Calculated properties

We ran r²SCAN molecular dynamics on the recoil ejection of SiH3 from the surface of slab of Si(100)-(2×1) with each dimer atom capped by one H and HCl subsequently added at an areal density of 5.1 nm⁻² (SiH3 with 1 Si-Si bond to the surface given 4.047 eV of translational energy straight out along the normal, its Si starting 2.39 Å under the highest atom, single run in a 1.18 nm² cell at 0 K) and found that its SiH3 center-of-mass kinetic energy along the surface normal at 195.81 fs is 0.19 eV, its SiH3 center-of-mass kinetic energy along the surface normal at 241.3 fs is 0.23 eV and its SiH3 center-of-mass kinetic energy along the surface normal at 280.9 fs is 0.26 eV.